Computed values

Compound; Symmetry; Case; Method; Remark; Result
Co2MoNi; Fmmm, no. 69; -; mBEEF; -; density of states within about 0.4 eV of the Fermi energy 1.031 states/eV per atom
Si3Y; I4/mmm, no. 139; -; HSEsol; -; density of states within about 0.4 eV of the Fermi energy 0.297 states/eV per atom
Ca2CoC; I-42d; -; HSE06; -; density of states within about 0.4 eV of the Fermi energy 0.503 states/eV per atom
Ge3Mo8Si3Ti2; P1, no. 1; neutral Ti antisite on the Ge site (Ti_Ge) (next to 2 Ge and 8 Mo), calculated in a cell of 32 atoms; r2SCAN; -; density of states within about 0.4 eV of the Fermi energy 0.578 states/eV per atom
Fe2PdPt; P2/m, no. 10; Zn dopant on a Pt site (Zn_Pt), 1/8 substitution; HSE03; -; "density of states within about 0.4 eV of the Fermi energy 0.411 states/eV per atom; electron spin polarization in an energy window around E_F -55.08 %; M_tot per cell 57.01 μ_B; largest atomic spin magnetic moment 3.450 μ_B"
Mg3Pd3Ga2; Cmcm; -; HSE12s; -; density of states within about 0.4 eV of the Fermi energy 0.298 states/eV per atom
NPdTi2; R-3m, no. 166; -; r2SCAN+SOC; doubtful: the average over energy may be far from the value at the Fermi level itself, and can even change the other way; density of states within about 0.4 eV of the Fermi energy 0.618 states/eV per atom
WCoGe; P31m; Sb substituting for Ge (9-fold site), 1 in 9; r2SCAN; -; "density of states within about 0.4 eV of the Fermi energy 0.663 states/eV per atom; electron spin polarization in an energy window around E_F -29.06 %; M_tot per cell 13.31 μ_B; largest atomic spin magnetic moment 1.179 μ_B"
CLa5Pb3; P6_3/mcm, no. 193; P dopant on a C site (P_C), 1/4 substitution; PBEsol; -; density of states within about 0.4 eV of the Fermi energy 0.900 states/eV per atom
AgBa2Mg3; R-3m, no. 166; Zr dopant on a Ba site (Zr_Ba), 1/8 substitution; PBEsol; -; density of states within about 0.4 eV of the Fermi energy 0.897 states/eV per atom
MnNi3Se4; P-43m; -; r2SCAN; -; density of states within about 0.4 eV of the Fermi energy 0.629 states/eV per atom
Ag6InSb; P4/mmm; neutral Sb vacancy, 32-atom cell; PBEsol; -; density of states within about 0.4 eV of the Fermi energy 0.275 states/eV per atom
hexagonal zirconium(II) oxide; -; Pt dopant on a Zr site (Pt_Zr) (6-fold site), 1/27 substitution; optB88-vdW; -; density of states within about 0.4 eV of the Fermi energy 0.227 states/eV per atom
La2Pd6BSn; C2/m; neutral La interstitial, 30-atom cell; HISS; -; density of states within about 0.4 eV of the Fermi energy 0.320 states/eV per atom
AsPd2Se; P2_1/c, no. 14; neutral vacant As site (Va_As), calculated in a cell of 32 atoms; HSE12s; -; density of states within about 0.4 eV of the Fermi energy 0.350 states/eV per atom
NbNi5Sn5Zr4; R3m, no. 160; -; HSE06; -; density of states within about 0.4 eV of the Fermi energy 0.209 states/eV per atom
AgAu2Pd9; P4/mmm, no. 123; In dopant on an Au site (In_Au), 1/4 substitution; HSE06; -; density of states within about 0.4 eV of the Fermi energy 0.675 states/eV per atom
2H-niobium(IV) selenide; P6_3/mmc, no. 194; Te dopant on a Nb site (Te_Nb), 1/8 substitution; HSE06+D3(BJ); doubtful: this method may have relaxed the cell to another structure than the given one; density of states within about 0.4 eV of the Fermi energy 0.357 states/eV per atom
Li5Tl2; R-3m, no. 166; In dopant on a Tl site (In_Tl), 1/8 substitution; PBEsol; -; density of states within about 0.4 eV of the Fermi energy 0.351 states/eV per atom
CaLa3Pt8; Cm; -; rMS-RPBEl; -; density of states within about 0.4 eV of the Fermi energy 0.529 states/eV per atom
AuPSr; I-4m2, no. 119; neutral interstitial O (O_i), calculated in a cell of 30 atoms; SOGGA; -; density of states within about 0.4 eV of the Fermi energy 0.219 states/eV per atom
Ni3Fe4Cu; Cmmm; -; WC; -; "density of states within about 0.4 eV of the Fermi energy 0.739 states/eV per atom; electron spin polarization in an energy window around E_F -44.53 %; largest atomic spin magnetic moment 2.588 μ_B"
rock-salt manganese mononitride; Fm-3m, no. 225; Ag dopant on a Mn site (Ag_Mn), 1/16 substitution; PBEsol; not the ground state; "density of states within about 0.4 eV of the Fermi energy 0.615 states/eV per atom; electron spin polarization in an energy window around E_F -13.04 %; M_tot per cell 41.02 μ_B; largest atomic spin magnetic moment 2.537 μ_B"
Ca2CuPd2; C2/m, no. 12; -; r2SCAN+rVV10; -; density of states within about 0.4 eV of the Fermi energy 0.336 states/eV per atom
MoNbRhTa; F-43m, no. 216; Ir dopant on a Rh site (Ir_Rh), 1/8 substitution; r2SCAN; -; density of states within about 0.4 eV of the Fermi energy 0.844 states/eV per atom
As3La8PtTe4; R-3m, no. 166; neutral vacant As site (Va_As), calculated in a cell of 32 atoms; HISS; -; density of states within about 0.4 eV of the Fermi energy 0.504 states/eV per atom
PtAu; R-3m; -; HSE06; -; density of states within about 0.4 eV of the Fermi energy 0.416 states/eV per atom
D022 titanium trialuminide; -; Ru dopant on an Al site (Ru_Al) (site 2 of 2), 1/27 substitution; LDA; -; density of states within about 0.4 eV of the Fermi energy 0.522 states/eV per atom
BaFe2O6Sr; P4/mmm, no. 123; -; PBEsol+SOC; -; "density of states within about 0.4 eV of the Fermi energy 0.263 states/eV per atom; largest atomic spin magnetic moment 2.906 μ_B; magnitude of the largest atomic orbital magnetic moment 0.027 μ_B"
LaPdTl; P31m, no. 157; -; r2SCAN; -; density of states within about 0.4 eV of the Fermi energy 0.618 states/eV per atom
Co7Ge6Ti4; Im-3m, no. 229; -; LDA; -; density of states within about 0.4 eV of the Fermi energy 0.779 states/eV per atom
Cr2MoO6V; R3, no. 146; -; LDA; -; "density of states within about 0.4 eV of the Fermi energy 0.470 states/eV per atom; electron spin polarization in an energy window around E_F -45.53 %; largest atomic spin magnetic moment 1.785 μ_B"